r2SCAN run on SrPt (Pnma) finished: minimum Pt–Pt interatomic distance = 2.75 Å, nearest-neighbour Sr–Pt distance = 3.17 Å
r2SCAN run on BaCu4Al8 (I4/mmm) finished: minimum Cu–Cu interatomic distance = 2.58 Å, nearest-neighbour Cu–Al distance = 2.60 Å, minimum Al–Al interatomic distance = 2.67 Å, nearest-neighbour Ba–Al distance = 3.16 Å
r2SCAN run on CrIrBe4 (F-43m) finished: minimum Be–Be interatomic distance = 2.16 Å, nearest-neighbour Cr–Be distance = 2.54 Å, nearest-neighbour Ir–Be distance = 2.54 Å
r2SCAN run on CaAlTeO6 (P-31c) finished: nearest-neighbour Al–O distance = 1.91 Å, nearest-neighbour Te–O distance = 1.92 Å, nearest-neighbour Ca–O distance = 2.36 Å
r²SCAN+U run on CaCmV2O6 (Pc) finished: nearest-neighbour V–O distance = 1.87 Å, nearest-neighbour Ca–O distance = 2.35 Å, dNN(Cm–O) = 2.35 Å
r2SCAN run on MgPt2Si (Cmcm) finished: nearest-neighbour Pt–Si distance = 2.42 Å, nearest-neighbour Mg–Si distance = 2.81 Å
r²SCAN+rVV10 run on AmAtF (P4/nmm) finished: nearest-neighbour Am–F distance = 2.53 Å, nearest-neighbour Am–At distance = 3.43 Å
r2SCAN run on Au2Zn8Sn (C2/m) finished: minimum Zn–Zn interatomic distance = 2.51 Å, nearest-neighbour Au–Zn distance = 2.58 Å, nearest-neighbour Au–Sn distance = 2.92 Å
r2SCAN run on Co3GaSn5 (C2/m) finished: nearest-neighbour Co–Ga distance = 2.36 Å, nearest-neighbour Co–Sn distance = 2.45 Å
r2SCAN run on La2Au4GaGe3 (P-4m2) finished: nearest-neighbour Au–Ge distance = 2.51 Å, nearest-neighbour Au–Ga distance = 2.61 Å, nearest-neighbour La–Ge distance = 3.36 Å
r²SCAN+rVV10 run on BaLaAuSe3 (P2_1/m) finished: nearest-neighbour Au–Se distance = 2.66 Å, nearest-neighbour La–Se distance = 2.96 Å, nearest-neighbour Ba–Se distance = 3.30 Å
r2SCAN run on Sc6IrSb2 (P-62m) finished: nearest-neighbour Sc–Ir distance = 2.69 Å, nearest-neighbour Sc–Sb distance = 2.99 Å
r²SCAN+rVV10 run on Cs4HBrCl2 (P2/m) finished: nearest-neighbour Cs–H distance = 3.36 Å, nearest-neighbour Cs–Cl distance = 3.40 Å, nearest-neighbour Cs–Br distance = 3.51 Å
r2SCAN run on Rh2IrIn3 (Cmmm) finished: nearest-neighbour Rh–In distance = 2.76 Å, nearest-neighbour Ir–In distance = 2.79 Å
r2SCAN run on Gd3SbO3 (C2/m) finished: nearest-neighbour Gd–O distance = 2.23 Å, nearest-neighbour Gd–Sb distance = 3.20 Å
r²SCAN+rVV10 run on Sn2TeS (R-3m) finished: nearest-neighbour Sn–S distance = 2.92 Å, nearest-neighbour Sn–Te distance = 3.14 Å
r2SCAN run on Rb2Pb3O6 (C2/m) finished: nearest-neighbour Pb–O distance = 2.22 Å, nearest-neighbour Rb–O distance = 2.84 Å
r2SCAN run on NaMoSbO5 (P2_1/c) finished: nearest-neighbour Mo–O distance = 1.74 Å, nearest-neighbour Sb–O distance = 1.96 Å, nearest-neighbour Na–O distance = 2.38 Å
r²SCAN+rVV10 run on Sr6TeSe5 (C2/m) finished: nearest-neighbour Sr–Se distance = 3.07 Å, nearest-neighbour Sr–Te distance = 3.24 Å
r²SCAN+U+rVV10 run on CsMnScCl6 (P312) finished: nearest-neighbour Sc–Cl distance = 2.49 Å, nearest-neighbour Mn–Cl distance = 2.54 Å, nearest-neighbour Cs–Cl distance = 3.42 Å
r2SCAN run on HfZr2Ga2 (P4/mbm) finished: minimum Ga–Ga interatomic distance = 2.55 Å, nearest-neighbour Zr–Ga distance = 2.78 Å, nearest-neighbour Hf–Ga distance = 2.87 Å
r²SCAN+rVV10 run on ScPuI6 (C2/m) finished: nearest-neighbour Sc–I distance = 2.90 Å, nearest-neighbour Pu–I distance = 3.08 Å
r2SCAN run on Tl2BaPaF8 (I-4m2) finished: nearest-neighbour Pa–F distance = 2.33 Å, nearest-neighbour Ba–F distance = 2.69 Å, nearest-neighbour Tl–F distance = 2.80 Å
r2SCAN run on LiPtIn2 (Fm-3m) finished: nearest-neighbour Li–In distance = 2.83 Å, nearest-neighbour Pt–In distance = 2.83 Å